Calculated properties

* IrO2 (No. 136), Te-on-Ir substitution, 1 out of 16: N12 density of states N(E) averaged over approximately EF ± 0.4 eV 0.483 states/eV per atom
* CrFeNi6 (No. 123), neutral Ni-on-Fe antisite defect, supercell of 32 atoms: r2SCAN+rVV10 density of states N(E) averaged over approximately EF ± 0.4 eV 0.964 states/eV per atom, degree of spin polarisation around EF -1.45 %, total spin moment ms of the cell 34.48 μ_B, largest on-site spin moment 3.199 μ_B
* TaW2MoGe8 (No. 6): v2-sregTM density of states N(E) averaged over approximately EF ± 0.4 eV 0.302 states/eV per atom
* PtPdNi2 (No. 8): r2SCAN+rVV10 density of states N(E) averaged over approximately EF ± 0.4 eV 0.957 states/eV per atom, degree of spin polarisation around EF -64.77 %, largest on-site spin moment 1.036 μ_B
* YPd2Al (No. 194), Ni-on-Al substitution, 1 out of 8: HSE density of states N(E) averaged over approximately EF ± 0.4 eV 0.445 states/eV per atom
* Ta2MoSe4Te2 (No. 156), neutral Se vacancy defect (site 1 of 4), supercell of 36 atoms: HSE (remark: doubtful: the cells may differ in a second way, such as a distortion that only some of them made, so their differences needn't come from the stated change) density of states N(E) averaged over approximately EF ± 0.4 eV 0.309 states/eV per atom
* Ti3B4 (C2/m), Cl substituting for B (9-fold site), 1 in 20: GGA-PBEsol density of states N(E) averaged over approximately EF ± 0.4 eV 0.333 states/eV per atom
* Y3Ir2NiAl3 (P31m), neutral Al interstitial, 27-atom cell: MS-B86bl density of states N(E) averaged over approximately EF ± 0.4 eV 0.534 states/eV per atom
* LaPd2Ga (R-3m), In substituting for Ga, 1 in 8: HSE density of states N(E) averaged over approximately EF ± 0.4 eV 0.435 states/eV per atom
* Ga2AlN2P (P63mc), Sb substituting for P, 1 in 6: rMS-RPBEl density of states N(E) averaged over approximately EF ± 0.4 eV 0.072 states/eV per atom
* Y6CoCu5 (No. 12), Au-on-Cu substitution (site 2 of 3), 1 out of 10: r²SCAN density of states N(E) averaged over approximately EF ± 0.4 eV 0.659 states/eV per atom
* Ca2Au3Sn2 (No. 12), neutral Sn-on-Au antisite defect (11-fold site), supercell of 42 atoms: r2SCAN+SOC density of states N(E) averaged over approximately EF ± 0.4 eV 0.289 states/eV per atom
* Ba2Ti6O13 (No. 12): r²SCAN density of states N(E) averaged over approximately EF ± 0.4 eV 0.313 states/eV per atom
* Mg3Pd12Ag (No. 123), neutral H in an interstitial position, supercell of 32 atoms: GGA-PBEsol density of states N(E) averaged over approximately EF ± 0.4 eV 0.836 states/eV per atom
* SrTa3O6 (No. 160), W-on-Ta substitution, 1 out of 15: r2SCAN+SOC density of states N(E) averaged over approximately EF ± 0.4 eV 0.370 states/eV per atom
* Sr2RuGa6 (P-3), Hg substituting for Ga, 1 in 18: GAM density of states N(E) averaged over approximately EF ± 0.4 eV 0.477 states/eV per atom
* orthorhombic Co2Si, Au-on-Co substitution (site 2 of 2), 1 out of 16: GGA-PBEsol density of states N(E) averaged over approximately EF ± 0.4 eV 0.921 states/eV per atom, degree of spin polarisation around EF -10.22 %, total spin moment ms of the cell 4.68 μ_B, largest on-site spin moment 0.473 μ_B
* Hf8C4N (R-3m): HSE03 density of states N(E) averaged over approximately EF ± 0.4 eV 0.294 states/eV per atom
* Zr4NbCN4 (R-3m), neutral C-on-N antisite (next to 6 Zr), 30-atom cell: r2SCAN+SOC density of states N(E) averaged over approximately EF ± 0.4 eV 0.297 states/eV per atom
* Ba6Pt2PdAu (No. 146), neutral native Pd interstitial, supercell of 30 atoms: r²SCAN density of states N(E) averaged over approximately EF ± 0.4 eV 0.555 states/eV per atom
* Sc3MnAl3Si2 (No. 157), neutral Sc vacancy defect, supercell of 27 atoms: GAM (remark: not the ground state) density of states N(E) averaged over approximately EF ± 0.4 eV 0.552 states/eV per atom, degree of spin polarisation around EF -32.02 %, largest on-site spin moment 3.413 μ_B
* Zr4Ag3AuZn8 (No. 44): GGA-PBEsol density of states N(E) averaged over approximately EF ± 0.4 eV 0.499 states/eV per atom, ΔE_mix vs. Cmcm ZrAuZn2 and Cmcm ZrAgZn2 1.037 meV atom⁻¹
* HfTaNbC3 (No. 156), Si-on-C substitution (site 5 of 6), 1 out of 24: r²SCAN density of states N(E) averaged over approximately EF ± 0.4 eV 0.322 states/eV per atom
* ZrGeSSe3 (P1): LDA (VWN) density of states N(E) averaged over approximately EF ± 0.4 eV 0.224 states/eV per atom
* YCo3 (No. 12), neutral Co vacancy defect (site 1 of 3), supercell of 36 atoms: r²SCAN density of states N(E) averaged over approximately EF ± 0.4 eV 0.845 states/eV per atom, degree of spin polarisation around EF -51.90 %, total spin moment ms of the cell 35.54 μ_B, largest on-site spin moment 1.865 μ_B
* LaOs2Cu2C (No. 123): r²SCAN density of states N(E) averaged over approximately EF ± 0.4 eV 0.663 states/eV per atom
* V6PtNi (No. 200), neutral Ni-on-Pt antisite defect, supercell of 32 atoms: vdW-DF2 density of states N(E) averaged over approximately EF ± 0.4 eV 1.338 states/eV per atom
* ZrPt2S2Te4 (No. 156), neutral S vacancy defect (site 2 of 2), supercell of 36 atoms: r2SCAN+rVV10 density of states N(E) averaged over approximately EF ± 0.4 eV 0.340 states/eV per atom
* BaZn3Al4 (No. 123), Ga-on-Al substitution, 1 out of 16: r2SCAN+D3(BJ)-ATM+SOC density of states N(E) averaged over approximately EF ± 0.4 eV 0.317 states/eV per atom
* FeV2O4 (Fd-3m): BEEF-vdW density of states N(E) averaged over approximately EF ± 0.4 eV 0.746 states/eV per atom, largest on-site spin moment 3.382 μ_B
* HfNb7C6Si2 (P3m1), P substituting for C (site 2 of 6), 16.7% P: MGGAC density of states N(E) averaged over approximately EF ± 0.4 eV 0.394 states/eV per atom
* Sr2Pt3NiAl4 (C222), Hf substituting for Sr, 1 in 6: r²SCAN density of states N(E) averaged over approximately EF ± 0.4 eV 0.539 states/eV per atom